DFT results

cubic boron nitride, Mg_B-Mg_B, q = 0, S = 1, near-C2v point group; DFT-HSE06 (remark: probably depends on the cell's size); integrated spin density summed over all B sites: -0.05 electrons; integrated spin density summed over all Mg sites: 0.05 electrons; integrated spin density summed over all N sites: 2.00 electrons
NbF5 adsorbed on Si-terminated NbSi2(10-12) precovered with 16.9 Nb per nm², 1.53 nm² cell; rev-vdW-DF2 (remark: the surface itself rearranges; an adsorbed state may be short-lived; it may split as it lands; the layer has a lower arrangement that the search missed; the layer is metastable); shortest Nb(adsorbate)–Nb(surface) bond length: 2.58 Å; nearest surface Nb distance from adsorbate F: 2.08 Å; longest Nb–F bond in the adsorbed species: 2.19 Å